Relaxed structures from a DFT study of atomic O adsorbed on Ir(111) precovered with 2.5 Me-amd per nm²

They can include metastable forms and reference structures, such as a clean host or a free molecule. Learned potentials proposed many of the starting structures, and made any amorphous part.

A slab (C16H36Ir150N8O), relaxed in rev-vdW-DF2 with the first 100 atoms held:
211
Lattice="13.643 0 0 -6.8215 11.8152 0 0 0 30" pbc="T T F"
Ir 1.364 0.788 6
Ir 4.093 0.788 6
Ir 6.821 0.788 6
Ir 9.55 0.788 6
Ir 12.279 0.788 6
Ir 0 3.151 6
Ir 2.729 3.151 6
Ir 5.457 3.151 6
Ir 8.186 3.151 6
Ir 10.914 3.151 6
Ir -1.364 5.514 6
Ir 1.364 5.514 6
Ir 4.093 5.514 6
Ir 6.822 5.514 6
Ir 9.55 5.514 6
Ir -2.729 7.877 6
Ir 0 7.877 6
Ir 2.729 7.877 6
Ir 5.457 7.877 6
Ir 8.186 7.877 6
Ir -4.093 10.24 6
Ir -1.364 10.24 6
Ir 1.364 10.24 6
Ir 4.093 10.24 6
Ir 6.822 10.24 6
Ir 0 0 8.228
Ir 2.729 0 8.228
Ir 5.457 0 8.228
Ir 8.186 0 8.228
Ir 10.914 0 8.228
Ir -1.364 2.363 8.228
Ir 1.364 2.363 8.228
Ir 4.093 2.363 8.228
Ir 6.822 2.363 8.228
Ir 9.55 2.363 8.228
Ir -2.729 4.726 8.228
Ir 0 4.726 8.228
Ir 2.729 4.726 8.228
Ir 5.457 4.726 8.228
Ir 8.186 4.726 8.228
Ir -4.093 7.089 8.228
Ir -1.364 7.089 8.228
Ir 1.364 7.089 8.228
Ir 4.093 7.089 8.228
Ir 6.821 7.089 8.228
Ir -5.457 9.452 8.228
Ir -2.729 9.452 8.228
Ir 0 9.452 8.228
Ir 2.729 9.452 8.228
Ir 5.457 9.452 8.228
Ir 0 1.575 10.456
Ir 2.729 1.575 10.456
Ir 5.457 1.575 10.456
Ir 8.186 1.575 10.456
Ir 10.914 1.575 10.456
Ir -1.364 3.938 10.456
Ir 1.364 3.938 10.456
Ir 4.093 3.938 10.456
Ir 6.822 3.938 10.456
Ir 9.55 3.938 10.456
Ir -2.729 6.301 10.456
Ir 0 6.301 10.456
Ir 2.729 6.301 10.456
Ir 5.457 6.301 10.456
Ir 8.186 6.301 10.456
Ir -4.093 8.665 10.456
Ir -1.364 8.665 10.456
Ir 1.364 8.665 10.456
Ir 4.093 8.665 10.456
Ir 6.821 8.665 10.456
Ir -5.457 11.027 10.456
Ir -2.729 11.027 10.456
Ir 0 11.027 10.456
Ir 2.729 11.027 10.456
Ir 5.457 11.027 10.456
Ir 1.364 0.788 12.684
Ir 4.093 0.788 12.684
Ir 6.821 0.788 12.684
Ir 9.55 0.788 12.684
Ir 12.279 0.788 12.684
Ir 0 3.151 12.684
Ir 2.729 3.151 12.684
Ir 5.457 3.151 12.684
Ir 8.186 3.151 12.684
Ir 10.914 3.151 12.684
Ir -1.364 5.514 12.684
Ir 1.364 5.514 12.684
Ir 4.093 5.514 12.684
Ir 6.822 5.514 12.684
Ir 9.55 5.514 12.684
Ir -2.729 7.877 12.684
Ir 0 7.877 12.684
Ir 2.729 7.877 12.684
Ir 5.457 7.877 12.684
Ir 8.186 7.877 12.684
Ir -4.093 10.24 12.684
Ir -1.364 10.24 12.684
Ir 1.364 10.24 12.684
Ir 4.093 10.24 12.684
Ir 6.822 10.24 12.684
Ir 10.918 -0.001 14.908
Ir 1.379 2.348 14.917
Ir -1.356 2.379 14.912
Ir 4.083 2.352 14.914
Ir 6.821 2.381 14.914
Ir 9.552 2.362 14.878
Ir -2.711 4.72 14.913
Ir 0 4.725 14.905
Ir 2.731 4.723 14.879
Ir 5.481 4.732 14.934
Ir 8.188 4.728 14.908
Ir -1.35 7.08 14.912
Ir 1.352 7.078 14.913
Ir 4.091 7.09 14.876
Ir 6.835 7.077 14.907
Ir 9.54 7.076 14.915
Ir 8.172 9.439 14.9
Ir -2.734 9.468 14.911
Ir 0.005 9.451 14.886
Ir 2.746 9.462 14.937
Ir 5.454 9.467 14.905
Ir -4.096 11.812 14.907
Ir -1.379 11.806 14.908
Ir 1.382 11.807 14.915
Ir 6.806 11.808 14.916
Ir 5.488 1.567 17.05
Ir -5.478 11.002 17.048
Ir 0.007 1.579 17.066
Ir 8.198 1.585 17.066
Ir 10.906 1.605 17.051
Ir 1.391 3.927 17.051
Ir 9.567 3.913 17.052
Ir 4.083 3.959 17.058
Ir -2.74 6.326 17.056
Ir 2.7 6.263 17.068
Ir 5.415 6.297 17.119
Ir 4.06 8.631 17.12
Ir -4.104 8.674 17.055
Ir -1.363 8.664 17.061
Ir 1.366 8.668 17.056
Ir 6.833 8.671 17.116
Ir -0.007 11.025 17.056
Ir 2.734 1.575 17.193
Ir -1.367 3.95 17.194
Ir 6.818 3.942 17.183
Ir -0.016 6.307 17.204
Ir 8.207 6.283 17.189
Ir -2.718 11.036 17.205
Ir 2.731 11.026 17.188
Ir 5.452 11.061 17.191
O 5.461 7.883 18.454
N 6.921 4.091 19.234
N 8.123 6.1 19.237
N 2.927 11.042 19.244
N 5.271 11.025 19.243
N 2.839 1.422 19.251
N -1.279 4.11 19.251
N -0.056 6.107 19.253
N -2.842 11.19 19.26
H 5.499 2.571 19.416
H 10.915 2.613 19.431
H 2.208 3.408 19.422
H 0.713 8.04 19.442
H 8.793 8.065 19.443
H -1.573 9.537 19.425
H 7.317 10.624 19.399
H 0.865 10.744 19.405
C 3.334 0.359 19.897
C 7.616 5.039 19.873
C -0.579 5.054 19.892
C 4.1 11.102 19.886
C 2.256 2.502 20.044
C 6.274 3.052 20.032
C 11.695 3.084 20.049
C 0.636 7.123 20.045
C 8.772 7.138 20.035
C 6.491 10.96 20.044
C 1.706 11.051 20.045
C -2.24 10.131 20.068
H 6.989 2.262 20.333
H 1.67 6.813 20.293
H -3.821 6.874 20.267
H -0.049 0.14 20.444
H 8.293 0.25 20.422
H -1.248 2.284 20.358
H 1.221 2.264 20.357
H -2.999 9.438 20.477
H 2.863 2.737 20.935
H 5.785 3.469 20.929
H 11.207 3.509 20.943
H 6.4 10.242 20.876
H 1.765 10.349 20.895
H -1.639 10.541 20.899
H 8.222 7.343 20.968
H 0.09 7.368 20.971
C 3.152 0.257 21.397
C -0.349 4.923 21.383
C 7.864 4.888 21.36
C 4.097 11.276 21.39
H 7.875 3.831 21.647
H 8.834 5.319 21.635
H 10.066 0.072 21.709
H 2.247 0.782 21.722
H -0.414 3.878 21.704
H 0.647 5.295 21.652
H -3.76 11.026 21.709
H 5.01 11.771 21.734
H 4.008 0.694 21.94
H 4.025 10.304 21.906
H 7.088 5.394 21.958
H -1.089 5.501 21.963

A slab (C16H36Ir150N8O), relaxed in rev-vdW-DF2 with the first 100 atoms held:
211
Lattice="13.643 0 0 -6.8215 11.8152 0 0 0 30" pbc="T T F"
Ir 1.364 0.788 6
Ir 4.093 0.788 6
Ir 6.821 0.788 6
Ir 9.55 0.788 6
Ir 12.279 0.788 6
Ir 0 3.151 6
Ir 2.729 3.151 6
Ir 5.457 3.151 6
Ir 8.186 3.151 6
Ir 10.914 3.151 6
Ir -1.364 5.514 6
Ir 1.364 5.514 6
Ir 4.093 5.514 6
Ir 6.822 5.514 6
Ir 9.55 5.514 6
Ir -2.729 7.877 6
Ir 0 7.877 6
Ir 2.729 7.877 6
Ir 5.457 7.877 6
Ir 8.186 7.877 6
Ir -4.093 10.24 6
Ir -1.364 10.24 6
Ir 1.364 10.24 6
Ir 4.093 10.24 6
Ir 6.822 10.24 6
Ir 0 0 8.228
Ir 2.729 0 8.228
Ir 5.457 0 8.228
Ir 8.186 0 8.228
Ir 10.914 0 8.228
Ir -1.364 2.363 8.228
Ir 1.364 2.363 8.228
Ir 4.093 2.363 8.228
Ir 6.822 2.363 8.228
Ir 9.55 2.363 8.228
Ir -2.729 4.726 8.228
Ir 0 4.726 8.228
Ir 2.729 4.726 8.228
Ir 5.457 4.726 8.228
Ir 8.186 4.726 8.228
Ir -4.093 7.089 8.228
Ir -1.364 7.089 8.228
Ir 1.364 7.089 8.228
Ir 4.093 7.089 8.228
Ir 6.821 7.089 8.228
Ir -5.457 9.452 8.228
Ir -2.729 9.452 8.228
Ir 0 9.452 8.228
Ir 2.729 9.452 8.228
Ir 5.457 9.452 8.228
Ir 0 1.575 10.456
Ir 2.729 1.575 10.456
Ir 5.457 1.575 10.456
Ir 8.186 1.575 10.456
Ir 10.914 1.575 10.456
Ir -1.364 3.938 10.456
Ir 1.364 3.938 10.456
Ir 4.093 3.938 10.456
Ir 6.822 3.938 10.456
Ir 9.55 3.938 10.456
Ir -2.729 6.301 10.456
Ir 0 6.301 10.456
Ir 2.729 6.301 10.456
Ir 5.457 6.301 10.456
Ir 8.186 6.301 10.456
Ir -4.093 8.665 10.456
Ir -1.364 8.665 10.456
Ir 1.364 8.665 10.456
Ir 4.093 8.665 10.456
Ir 6.821 8.665 10.456
Ir -5.457 11.027 10.456
Ir -2.729 11.027 10.456
Ir 0 11.027 10.456
Ir 2.729 11.027 10.456
Ir 5.457 11.027 10.456
Ir 1.364 0.788 12.684
Ir 4.093 0.788 12.684
Ir 6.821 0.788 12.684
Ir 9.55 0.788 12.684
Ir 12.279 0.788 12.684
Ir 0 3.151 12.684
Ir 2.729 3.151 12.684
Ir 5.457 3.151 12.684
Ir 8.186 3.151 12.684
Ir 10.914 3.151 12.684
Ir -1.364 5.514 12.684
Ir 1.364 5.514 12.684
Ir 4.093 5.514 12.684
Ir 6.822 5.514 12.684
Ir 9.55 5.514 12.684
Ir -2.729 7.877 12.684
Ir 0 7.877 12.684
Ir 2.729 7.877 12.684
Ir 5.457 7.877 12.684
Ir 8.186 7.877 12.684
Ir -4.093 10.24 12.684
Ir -1.364 10.24 12.684
Ir 1.364 10.24 12.684
Ir 4.093 10.24 12.684
Ir 6.822 10.24 12.684
Ir -0.002 0.02 14.918
Ir -1.363 2.36 14.904
Ir 1.345 2.355 14.916
Ir 4.092 2.367 14.876
Ir 6.827 2.383 14.917
Ir 9.565 2.355 14.91
Ir -2.727 4.727 14.877
Ir 0.008 4.745 14.911
Ir 2.727 4.744 14.913
Ir 5.476 4.733 14.937
Ir 8.184 4.724 14.91
Ir -1.344 7.086 14.911
Ir 1.366 7.09 14.908
Ir 4.073 7.079 14.904
Ir 6.836 7.081 14.902
Ir 9.536 7.079 14.916
Ir -2.726 9.447 14.883
Ir 8.169 9.44 14.904
Ir 0.008 9.469 14.917
Ir 2.747 9.464 14.935
Ir 5.453 9.457 14.875
Ir -4.094 11.813 14.884
Ir -1.342 11.806 14.908
Ir 1.369 11.814 14.919
Ir 10.901 0.014 14.952
Ir 9.585 3.945 17.047
Ir -1.367 3.97 17.048
Ir 1.366 8.656 17.043
Ir 2.748 1.57 17.061
Ir 5.437 1.568 17.054
Ir 8.185 1.607 17.056
Ir 1.366 3.901 17.061
Ir 4.086 3.913 17.056
Ir -2.728 6.302 17.058
Ir 5.439 6.312 17.084
Ir -4.088 8.686 17.06
Ir -1.385 8.669 17.071
Ir 4.082 8.656 17.114
Ir 6.842 8.69 17.125
Ir -5.442 11.007 17.066
Ir -2.741 11.025 17.064
Ir 5.477 11.029 17.058
Ir 0.008 1.563 17.194
Ir 10.924 1.596 17.192
Ir 6.812 3.944 17.187
Ir -0.013 6.302 17.197
Ir 2.689 6.254 17.201
Ir 8.209 6.284 17.197
Ir 0 11.025 17.192
Ir 2.72 11.002 17.181
O 5.469 7.897 18.451
N -0.194 1.607 19.246
N 11.119 1.807 19.233
N 6.906 4.099 19.245
N 8.069 6.137 19.248
N 0.162 6.334 19.25
N 2.556 10.846 19.234
N 2.501 6.215 19.256
N 0.22 11.028 19.251
H 5.577 2.493 19.4
H -1.895 6.026 19.431
H 8.778 8.1 19.413
H 4.641 10.936 19.418
H 1.754 0.905 19.509
H 9.05 1.671 19.464
H 4.449 5.488 19.453
H -1.767 11.633 19.474
C 12.299 1.893 19.863
C 7.535 5.092 19.889
C 1.333 6.36 19.894
C 1.381 10.799 19.876
C 1.026 1.526 20.048
C 9.91 2.115 19.988
C 6.269 3.054 20.045
H 9.733 3.209 20.035
C -1.065 6.42 20.037
C 3.774 10.587 20.001
C 3.699 5.999 20.07
C 8.616 7.226 20.059
C -1 11.102 20.055
H 1.486 2.524 20.187
H 3.924 9.507 20.184
H -1.317 7.468 20.291
H -1.403 10.097 20.282
H 7.005 2.33 20.445
H 4.152 6.951 20.402
H 9.593 6.958 20.503
H 5.682 3.472 20.881
H 3.486 5.361 20.943
H 7.919 7.527 20.858
H 0.84 1.06 21.029
H 9.941 1.704 21.012
H -1.006 5.82 20.961
H 3.775 11.128 20.963
H -0.839 11.656 20.995
C -1.317 2.369 21.3
C 1.37 10.451 21.35
C 7.653 5.025 21.398
C 1.339 6.582 21.393
H -0.342 2.802 21.548
H 11.566 3.146 21.455
H 2.162 9.729 21.579
H 0.414 10.005 21.643
H 7.665 3.988 21.748
H 8.575 5.506 21.739
H 2.279 7.042 21.715
H 0.519 7.246 21.687
H 6.809 5.538 21.889
H 1.22 5.636 21.949
H 12.124 1.554 22.015
H 1.537 11.34 21.982

A slab (C16H36Ir150N8O), relaxed in rev-vdW-DF2 with the first 100 atoms held:
211
Lattice="13.643 0 0 -6.8215 11.8152 0 0 0 30" pbc="T T F"
Ir 1.364 0.788 6
Ir 4.093 0.788 6
Ir 6.821 0.788 6
Ir 9.55 0.788 6
Ir 12.279 0.788 6
Ir 0 3.151 6
Ir 2.729 3.151 6
Ir 5.457 3.151 6
Ir 8.186 3.151 6
Ir 10.914 3.151 6
Ir -1.364 5.514 6
Ir 1.364 5.514 6
Ir 4.093 5.514 6
Ir 6.822 5.514 6
Ir 9.55 5.514 6
Ir -2.729 7.877 6
Ir 0 7.877 6
Ir 2.729 7.877 6
Ir 5.457 7.877 6
Ir 8.186 7.877 6
Ir -4.093 10.24 6
Ir -1.364 10.24 6
Ir 1.364 10.24 6
Ir 4.093 10.24 6
Ir 6.822 10.24 6
Ir 0 0 8.228
Ir 2.729 0 8.228
Ir 5.457 0 8.228
Ir 8.186 0 8.228
Ir 10.914 0 8.228
Ir -1.364 2.363 8.228
Ir 1.364 2.363 8.228
Ir 4.093 2.363 8.228
Ir 6.822 2.363 8.228
Ir 9.55 2.363 8.228
Ir -2.729 4.726 8.228
Ir 0 4.726 8.228
Ir 2.729 4.726 8.228
Ir 5.457 4.726 8.228
Ir 8.186 4.726 8.228
Ir -4.093 7.089 8.228
Ir -1.364 7.089 8.228
Ir 1.364 7.089 8.228
Ir 4.093 7.089 8.228
Ir 6.821 7.089 8.228
Ir -5.457 9.452 8.228
Ir -2.729 9.452 8.228
Ir 0 9.452 8.228
Ir 2.729 9.452 8.228
Ir 5.457 9.452 8.228
Ir 0 1.575 10.456
Ir 2.729 1.575 10.456
Ir 5.457 1.575 10.456
Ir 8.186 1.575 10.456
Ir 10.914 1.575 10.456
Ir -1.364 3.938 10.456
Ir 1.364 3.938 10.456
Ir 4.093 3.938 10.456
Ir 6.822 3.938 10.456
Ir 9.55 3.938 10.456
Ir -2.729 6.301 10.456
Ir 0 6.301 10.456
Ir 2.729 6.301 10.456
Ir 5.457 6.301 10.456
Ir 8.186 6.301 10.456
Ir -4.093 8.665 10.456
Ir -1.364 8.665 10.456
Ir 1.364 8.665 10.456
Ir 4.093 8.665 10.456
Ir 6.821 8.665 10.456
Ir -5.457 11.027 10.456
Ir -2.729 11.027 10.456
Ir 0 11.027 10.456
Ir 2.729 11.027 10.456
Ir 5.457 11.027 10.456
Ir 1.364 0.788 12.684
Ir 4.093 0.788 12.684
Ir 6.821 0.788 12.684
Ir 9.55 0.788 12.684
Ir 12.279 0.788 12.684
Ir 0 3.151 12.684
Ir 2.729 3.151 12.684
Ir 5.457 3.151 12.684
Ir 8.186 3.151 12.684
Ir 10.914 3.151 12.684
Ir -1.364 5.514 12.684
Ir 1.364 5.514 12.684
Ir 4.093 5.514 12.684
Ir 6.822 5.514 12.684
Ir 9.55 5.514 12.684
Ir -2.729 7.877 12.684
Ir 0 7.877 12.684
Ir 2.729 7.877 12.684
Ir 5.457 7.877 12.684
Ir 8.186 7.877 12.684
Ir -4.093 10.24 12.684
Ir -1.364 10.24 12.684
Ir 1.364 10.24 12.684
Ir 4.093 10.24 12.684
Ir 6.822 10.24 12.684
Ir 0.004 0 14.908
Ir -1.362 2.361 14.879
Ir 1.373 2.379 14.91
Ir 4.093 2.382 14.915
Ir 6.821 2.362 14.885
Ir 9.555 2.377 14.912
Ir -2.729 4.728 14.904
Ir 0.019 4.721 14.913
Ir 2.729 4.724 14.907
Ir 5.443 4.736 14.94
Ir 8.203 4.715 14.916
Ir -4.078 7.077 14.914
Ir -1.377 7.073 14.913
Ir 1.361 7.108 14.916
Ir 4.096 7.088 14.875
Ir 6.826 7.088 14.877
Ir -2.733 9.45 14.884
Ir 0.003 9.449 14.908
Ir 2.724 9.437 14.936
Ir 5.46 9.47 14.902
Ir 8.169 9.462 14.937
Ir -4.11 11.808 14.914
Ir -1.349 11.803 14.91
Ir 1.355 11.802 14.909
Ir 4.106 11.808 14.915
Ir -1.349 3.92 17.049
Ir 2.699 6.307 17.046
Ir 2.747 11.054 17.047
Ir 2.736 1.548 17.061
Ir -0.005 1.608 17.052
Ir 5.46 1.57 17.059
Ir 8.183 1.577 17.064
Ir 10.924 1.586 17.066
Ir 6.818 3.935 17.055
Ir -0.004 6.301 17.065
Ir 5.451 6.296 17.127
Ir 8.183 6.291 17.057
Ir 6.832 8.632 17.12
Ir -4.099 8.667 17.058
Ir -1.395 8.654 17.054
Ir 4.09 8.666 17.105
Ir -2.721 11.02 17.056
Ir 1.366 3.931 17.198
Ir 4.089 3.93 17.194
Ir 9.546 3.939 17.204
Ir -2.74 6.304 17.198
Ir 1.368 8.675 17.18
Ir -5.462 11.018 17.189
Ir -0.002 11.032 17.202
Ir 5.46 11.063 17.188
O 5.446 7.877 18.47
N 3.897 3.993 19.249
N 1.288 8.819 19.239
N 5.648 11.017 19.235
N -5.656 11.093 19.239
N 1.556 3.912 19.254
N 9.681 4.092 19.255
N -2.821 6.139 19.252
N 0.104 10.842 19.259
H 6.153 0.962 19.434
H 8.388 2.462 19.434
H -0.457 3.382 19.438
H 5.959 3.712 19.434
H 2.661 7.245 19.385
H -2.183 8.123 19.419
H 3.638 10.475 19.416
H -3.607 10.755 19.441
C 2.725 4.057 19.89
C 10.333 5.071 19.893
C 0.634 9.789 19.891
C 6.812 11.163 19.875
C 5.123 4.093 20.04
C 1.933 7.769 20.025
C 4.428 10.925 20.035
C -4.432 11.183 20.03
C 6.332 0.086 20.075
C 9.104 3.016 20.058
C 0.336 3.834 20.053
C -2.255 7.224 20.051
H 2.656 0.421 20.248
H 10.889 0.109 20.348
H 5.361 5.144 20.293
H 9.875 2.292 20.385
H -0.018 4.839 20.358
H -1.231 6.986 20.398
H 1.202 7.015 20.375
H -1.467 11.601 20.497
H 7.001 0.395 20.898
H 8.566 3.403 20.94
H -2.889 7.471 20.92
H 2.484 8.177 20.889
H 4.57 10.286 20.922
H 0.468 3.206 20.951
H 5.067 3.491 20.962
H -4.507 10.615 20.973
C 2.727 4.325 21.382
C 10.532 4.954 21.39
C 0.482 9.688 21.395
C 6.802 11.45 21.363
H 0.817 0.288 21.635
H 3.542 5.01 21.646
H 12.696 0.139 21.655
H 10.667 3.906 21.681
H 1.787 4.784 21.703
H -2.225 5.509 21.716
H 0.477 8.642 21.722
H -0.456 10.147 21.725
H 9.664 5.347 21.945
H 1.307 10.2 21.919
H 2.868 3.399 21.964
H 6.888 10.526 21.959

A slab (C16H36Ir150N8O), relaxed in rev-vdW-DF2 with the first 100 atoms held:
211
Lattice="13.643 0 0 -6.8215 11.8152 0 0 0 30" pbc="T T F"
Ir 1.364 0.788 6
Ir 4.093 0.788 6
Ir 6.821 0.788 6
Ir 9.55 0.788 6
Ir 12.279 0.788 6
Ir 0 3.151 6
Ir 2.729 3.151 6
Ir 5.457 3.151 6
Ir 8.186 3.151 6
Ir 10.914 3.151 6
Ir -1.364 5.514 6
Ir 1.364 5.514 6
Ir 4.093 5.514 6
Ir 6.822 5.514 6
Ir 9.55 5.514 6
Ir -2.729 7.877 6
Ir 0 7.877 6
Ir 2.729 7.877 6
Ir 5.457 7.877 6
Ir 8.186 7.877 6
Ir -4.093 10.24 6
Ir -1.364 10.24 6
Ir 1.364 10.24 6
Ir 4.093 10.24 6
Ir 6.822 10.24 6
Ir 0 0 8.228
Ir 2.729 0 8.228
Ir 5.457 0 8.228
Ir 8.186 0 8.228
Ir 10.914 0 8.228
Ir -1.364 2.363 8.228
Ir 1.364 2.363 8.228
Ir 4.093 2.363 8.228
Ir 6.822 2.363 8.228
Ir 9.55 2.363 8.228
Ir -2.729 4.726 8.228
Ir 0 4.726 8.228
Ir 2.729 4.726 8.228
Ir 5.457 4.726 8.228
Ir 8.186 4.726 8.228
Ir -4.093 7.089 8.228
Ir -1.364 7.089 8.228
Ir 1.364 7.089 8.228
Ir 4.093 7.089 8.228
Ir 6.821 7.089 8.228
Ir -5.457 9.452 8.228
Ir -2.729 9.452 8.228
Ir 0 9.452 8.228
Ir 2.729 9.452 8.228
Ir 5.457 9.452 8.228
Ir 0 1.575 10.456
Ir 2.729 1.575 10.456
Ir 5.457 1.575 10.456
Ir 8.186 1.575 10.456
Ir 10.914 1.575 10.456
Ir -1.364 3.938 10.456
Ir 1.364 3.938 10.456
Ir 4.093 3.938 10.456
Ir 6.822 3.938 10.456
Ir 9.55 3.938 10.456
Ir -2.729 6.301 10.456
Ir 0 6.301 10.456
Ir 2.729 6.301 10.456
Ir 5.457 6.301 10.456
Ir 8.186 6.301 10.456
Ir -4.093 8.665 10.456
Ir -1.364 8.665 10.456
Ir 1.364 8.665 10.456
Ir 4.093 8.665 10.456
Ir 6.821 8.665 10.456
Ir -5.457 11.027 10.456
Ir -2.729 11.027 10.456
Ir 0 11.027 10.456
Ir 2.729 11.027 10.456
Ir 5.457 11.027 10.456
Ir 1.364 0.788 12.684
Ir 4.093 0.788 12.684
Ir 6.821 0.788 12.684
Ir 9.55 0.788 12.684
Ir 12.279 0.788 12.684
Ir 0 3.151 12.684
Ir 2.729 3.151 12.684
Ir 5.457 3.151 12.684
Ir 8.186 3.151 12.684
Ir 10.914 3.151 12.684
Ir -1.364 5.514 12.684
Ir 1.364 5.514 12.684
Ir 4.093 5.514 12.684
Ir 6.822 5.514 12.684
Ir 9.55 5.514 12.684
Ir -2.729 7.877 12.684
Ir 0 7.877 12.684
Ir 2.729 7.877 12.684
Ir 5.457 7.877 12.684
Ir 8.186 7.877 12.684
Ir -4.093 10.24 12.684
Ir -1.364 10.24 12.684
Ir 1.364 10.24 12.684
Ir 4.093 10.24 12.684
Ir 6.822 10.24 12.684
Ir 5.455 0.018 14.909
Ir 8.187 0.001 14.878
Ir 10.915 -0.001 14.872
Ir 6.82 2.345 14.934
Ir 1.364 2.361 14.883
Ir 4.095 2.358 14.91
Ir 9.547 2.386 14.912
Ir 12.263 2.351 14.901
Ir 0.002 4.747 14.914
Ir 2.742 4.713 14.915
Ir 5.448 4.71 14.912
Ir 8.185 4.728 14.913
Ir 10.899 4.723 14.918
Ir -1.349 7.08 14.913
Ir 1.363 7.089 14.908
Ir 4.09 7.09 14.878
Ir 6.84 7.077 14.907
Ir 9.533 7.097 14.946
Ir -5.454 9.447 14.92
Ir -2.74 9.441 14.907
Ir 0.019 9.441 14.91
Ir 2.716 9.453 14.938
Ir 5.457 9.45 14.883
Ir -6.807 11.803 14.915
Ir -4.107 11.802 14.909
Ir 6.829 3.928 17.042
Ir 2.759 6.289 17.048
Ir -0.012 1.593 17.057
Ir 2.688 1.564 17.062
Ir 8.181 1.584 17.124
Ir 10.946 1.57 17.121
Ir -1.35 3.913 17.057
Ir 1.363 3.921 17.067
Ir -2.706 6.314 17.05
Ir 5.436 6.315 17.058
Ir -1.369 8.687 17.05
Ir 4.102 8.663 17.068
Ir 6.768 8.655 17.058
Ir -2.709 11.048 17.051
Ir -0.023 11.01 17.054
Ir 2.74 11.019 17.104
Ir 5.472 10.997 17.063
Ir 5.471 1.579 17.186
Ir 4.089 3.936 17.191
Ir 9.568 3.985 17.201
Ir -0.006 6.303 17.191
Ir 8.169 6.302 17.191
Ir -4.073 8.695 17.186
Ir 1.359 8.666 17.205
Ir -5.453 11.023 17.195
O 9.55 0.78 18.449
N 5.356 1.727 19.24
N 4.175 3.749 19.246
N 8.074 6.056 19.233
N 0.09 6.449 19.244
N -4.011 8.926 19.236
N 9.447 4.161 19.261
N 1.3 8.453 19.26
N -5.346 10.846 19.25
H 6.767 0.196 19.424
H -1.414 5.02 19.432
H -3.066 7.073 19.438
H -0.101 0.379 19.486
H 3.464 5.702 19.459
H 7.143 7.917 19.457
H 1.962 10.422 19.521
H 11.076 2.885 19.553
C 4.664 2.676 19.879
C 8.614 5.012 19.872
C 0.799 7.384 19.888
C -4.551 9.972 19.875
C 0.777 0.036 20.05
C 5.981 0.669 20.032
C 3.493 4.768 20.039
C -0.587 5.424 20.033
C 7.211 6.958 19.992
C -3.149 8.021 19.992
C 10.18 3.21 20.098
H 6.18 6.561 20.072
H -2.123 8.428 20.097
C 1.962 9.475 20.072
H 1.413 0.923 20.236
H 2.445 4.479 20.25
H 9.589 2.301 20.305
H 0.081 4.574 20.272
H 3.021 9.215 20.266
H -1.565 11.691 20.299
H 6.456 1.063 20.946
H 10.501 3.672 21.046
H 4.015 4.973 20.99
H -1.012 5.832 20.966
H 7.608 7.155 21.002
H -3.561 7.797 20.992
H 1.442 9.637 21.029
H -6.398 11.438 21.008
C 8.236 4.761 21.317
C -4.218 10.187 21.337
C 4.398 2.52 21.363
C 1.066 7.214 21.37
H 7.188 5.039 21.486
H -3.178 9.901 21.537
H 3.412 2.924 21.621
H 8.35 3.702 21.568
H 2.065 7.589 21.623
H -4.336 11.239 21.616
H 4.415 1.465 21.655
H 1.021 6.159 21.657
H 5.148 3.05 21.974
H 8.854 5.345 22.021
H 0.337 7.764 21.988
H -4.863 9.586 22
